We ran DFT-r2SCAN on Ru2TaZn (P4/mmm, #123) and found that its states at the Fermi level per eV per atom of its element (Ta 5d) is 0.36, its states at the Fermi level per eV per atom of its element (Ru 4d) is 0.60 and its states at the Fermi level per eV per atom of its element (Zn 3d) is 0.023.
We ran DFT-r2SCAN on AsPdRu (F-43m, #216) and found that its states at the Fermi level per eV per atom of its element (Ru 4d) is 0.83, its states at the Fermi level per eV per atom of its element (Pd 4d) is 0.19, its states at the Fermi level per eV per atom of its element (As 4s) is 0.036 and its states at the Fermi level per eV per atom of its element (As 4p) is 0.13.
When BaPdPt2 (R-3m) is calculated with DFT-r2SCAN, the states at the Fermi level per eV per atom of its element (Ba 5d) is 0.099, the states at the Fermi level per eV per atom of its element (Pd 4d) is 0.80 and the states at the Fermi level per eV per atom of its element (Pt 5d) is 0.74.
When ScNi4Pt (F-43m) is calculated with DFT-r2SCAN, the states at the Fermi level per eV per atom of its element (Sc 3d) is 0.42, the states at the Fermi level per eV per atom of its element (Ni 3d) is 1.04 and the states at the Fermi level per eV per atom of its element (Pt 5d) is 0.57.
When Rh2RuTi (P4/mmm, #123) is calculated with DFT-r2SCAN, the states at the Fermi level per eV per atom of its element (Ti 3d) is 1.00, the states at the Fermi level per eV per atom of its element (Ru 4d) is 1.31 and the states at the Fermi level per eV per atom of its element (Rh 4d) is 0.69.
When magnesium germanide (P4/nmm, #129) is calculated with DFT-r2SCAN, the states at the Fermi level per eV per atom of its element (Ge 4s) is 0.015 and the states at the Fermi level per eV per atom of its element (Ge 4p) is 0.55.
We ran DFT-r2SCAN on Ce2N2PuTe2 (C2/m, #12) and found that its states at the Fermi level per eV per atom of its element (Te 5p) is 0.038.
We ran DFT-r2SCAN on Mg2RuSi (P63/mmc, #194) and found that its states at the Fermi level per eV per atom of its element (Ru 4d) is 0.94 and its states at the Fermi level per eV per atom of its element (Si 3p) is 0.69.
We ran DFT-r2SCAN on NbPdTa6 (Cmmm, #65) and found that its states at the Fermi level per eV per atom of its element (Ta 5d) is 0.74, its states at the Fermi level per eV per atom of its element (Nb 4d) is 0.91 and its states at the Fermi level per eV per atom of its element (Pd 4d) is 0.27.
We ran DFT-r2SCAN on P2Pd7Sn (I4/mmm, #139) and found that its states at the Fermi level per eV per atom of its element (Pd 4d) is 0.38, its states at the Fermi level per eV per atom of its element (Sn 5s) is 0.071, its states at the Fermi level per eV per atom of its element (Sn 5p) is 0.43 and its states at the Fermi level per eV per atom of its element (P 3p) is 0.52.
When La4PSe2Sn (P2/m, #10) is calculated with r2SCAN+rVV10, the states at the Fermi level per eV per atom of its element (La 5d) is 0.45, the states at the Fermi level per eV per atom of its element (La 4f) is 0.073, the states at the Fermi level per eV per atom of its element (Sn 5s) is 0.001, the states at the Fermi level per eV per atom of its element (Sn 5p) is 0.19, the states at the Fermi level per eV per atom of its element (P 3p) is 0.052 and the states at the Fermi level per eV per atom of its element (Se 4p) is 0.052.
We ran DFT-r2SCAN on AgAu3Cu (C2/m, #12) and found that its states at the Fermi level per eV per atom of its element (Cu 3d) is 0.10, its states at the Fermi level per eV per atom of its element (Ag 4d) is 0.045 and its states at the Fermi level per eV per atom of its element (Au 5d) is 0.087.
We ran DFT-r2SCAN on Ag5BaSn2 (Immm, #71) and found that its states at the Fermi level per eV per atom of its element (Ba 5d) is 0.52, its states at the Fermi level per eV per atom of its element (Ag 4d) is 0.050, its states at the Fermi level per eV per atom of its element (Sn 5s) is 0.040 and its states at the Fermi level per eV per atom of its element (Sn 5p) is 0.64.
We ran DFT-r2SCAN on Ni7Pt2Rh (P-1, #2) and found that its states at the Fermi level per eV per atom of its element (Ni 3d) is 0.96, its states at the Fermi level per eV per atom of its element (Rh 4d) is 0.81 and its states at the Fermi level per eV per atom of its element (Pt 5d) is 0.50.
We ran DFT-r2SCAN on FeInNNi2 (P4/mmm, #123) and found that its states at the Fermi level per eV per atom of its element (Fe 3d) is 0.36, its states at the Fermi level per eV per atom of its element (Ni 3d) is 0.21, its states at the Fermi level per eV per atom of its element (In 5s) is 0.041, its states at the Fermi level per eV per atom of its element (In 5p) is 0.062 and its states at the Fermi level per eV per atom of its element (N 2p) is 0.077.
We ran DFT-r2SCAN on Ni3Zn9Zr2 (C2/c, #15) and found that its states at the Fermi level per eV per atom of its element (Zr 4d) is 1.07, its states at the Fermi level per eV per atom of its element (Ni 3d) is 0.42 and its states at the Fermi level per eV per atom of its element (Zn 3d) is 0.011.